HSE06 hybrid DFT predicts that Cu2CdGeSe2S2 [Fmm2] (remark: doubtful: it includes the strain energy of another functional's geometry) has a formation energy of -0.49 eV/atom.
SevenNet-l3i5 (machine-learned potential) gives PdGaAl [I4mm, no. 107] a formation energy of -0.53 eV/atom.
PET-OMAD-S (machine-learned potential) gives Lu₃In₃Te₂Se₄ [P1, no. 1] a formation energy of -0.99 eV/atom.
r2SCAN meta-GGA predicts that HgZn₂SeTe₂ [Cm, no. 8] has a formation energy of -0.48 eV/atom.
PET-MAD-S 1.6 (machine-learned potential) gives ordered HfTe₀.₅S₁.₅ [P3̄m1, no. 164] (remark: doubtful: it includes the strain energy of another functional's geometry) a formation energy of -1.62 eV/atom.
r2SCAN+rVV10 gives BaMnFeP₂ [I4̄m2, no. 119] (remark: doubtful: it includes the strain energy of another functional's geometry) a formation energy of -0.80 eV/atom.
r2SCAN meta-GGA gives Sc₂N [I4₁/amd, no. 141] a formation energy of -1.43 eV/atom.
SevenNet-0 (machine-learned potential) predicts that RbKGeF₆ [P3m1, no. 156] has a formation energy of -2.73 eV/atom.
PET-OMAD-S (machine-learned potential) predicts that KCaBiI6 [P312] has a formation energy of -1.22 eV/atom.
DFT-LDA predicts that Cu₂Au₃Sn [P1, no. 1] has a formation energy of -0.03 eV/atom.
r2SCAN+SOC predicts that Sr4IrAu [P4/mmm] (remark: doubtful: it includes the strain energy of another functional's geometry) has a formation energy of -0.38 eV/atom.
DFT (PBEsol) gives Ni₆CuAgAl₄ [I4/mmm, no. 139] a formation energy of -0.42 eV/atom.
rev-vdW-DF2 predicts that orthorhombic Ti₃Sn (remark: doubtful: it includes the strain energy of another functional's geometry) has a formation energy of -0.24 eV/atom.
PET-OMat-S (machine-learned potential) predicts that Fe₃Pt [P6₃/mmc, no. 194] has a formation energy of -0.07 eV/atom.
SevenNet-0 (machine-learned potential) gives BaMn₂Al₉ [P6/mmm, no. 191] a formation energy of -0.30 eV/atom.
PET-OMat-S (machine-learned potential) gives Sc₄Pd₂AuGa [R3̄m, no. 166] a formation energy of -0.80 eV/atom.